[WC] WMoSe4, atomically thin sheet, uniaxial strain εyy = +0.75%, y in-plane and ⊥ shortest lattice vector: conduction band minimum below the vacuum level = 3.83 eV
[TPSS] La4Ti3O12 (R-3, rhombohedral) (remark: doubtful): CBM effective mass = 1.93 mₑ
[SevenNet-0 (machine-learned potential)] YNbO4 (Cmmm): lowest zone-center optical phonon frequency (negative if imaginary) = -119.0 cm-1
[WC] Lu2TaNbO8 (P2, monoclinic), ε = -2.25% along [100], all other strain components zero: calculated lowest direct band-gap energy E_dir = 3.624 eV